Calculated properties

DFT (r2SCAN) gives orthorhombic ZnPt2In (Pmm2) (remark: without LO-TO splitting) a top optical phonon of 191 cm⁻¹. rVV10 gives tetragonal CuF (I4/mmm) (remark: without LO-TO splitting) a top optical phonon of 225 cm⁻¹. PET-MAD-S 1.6 (machine-learned potential) gives tetragonal AlNbO4 (I4_1md) (remark: without LO-TO splitting) a top optical phonon of 853 cm⁻¹. DFT (PBEsol) gives Zn5S2Se3 (Imm2) (+1.2% uniaxial strain along [010]) (remark: without LO-TO splitting) a top optical phonon of 322 cm⁻¹. DFT (r2SCAN) gives tetragonal ScZrGa (I4mm) (remark: without LO-TO splitting) a top optical phonon of 232 cm⁻¹. EAM (force field) predicts that tetragonal MoFe4 (I4/m) (remark: without LO-TO splitting) has a top optical phonon of 286 cm⁻¹. DFT (r2SCAN) gives monoclinic Sc3In3Ga2N8 (P2/m) (+2.4% biaxial (010) strain at constant perpendicular cell length) (remark: without LO-TO splitting) a top optical phonon of 608 cm⁻¹. HSEsol gives monoclinic PbSb2O6 (C2/m) (in the unit cell of PbV2O6) (remark: without LO-TO splitting) a top optical phonon of 874 cm⁻¹. HSE12s gives orthorhombic HfTiPd2W2 (Imm2) (remark: without LO-TO splitting) a top optical phonon of 294 cm⁻¹. DFT (r2SCAN) gives Co2Ni2GeSi (P4mm) (remark: doubtful; without LO-TO splitting) a top optical phonon of 441 cm⁻¹. hybrid DFT (HSE06) predicts that hexagonal Ca3NBi (P6_3/mmc) (remark: without LO-TO splitting) has a top optical phonon of 603 cm⁻¹. hybrid DFT (HSE06) gives tetragonal Ca4Zn (I4/m) (in the unit cell of Sr4Zn) (remark: without LO-TO splitting) a top optical phonon of 120 cm⁻¹.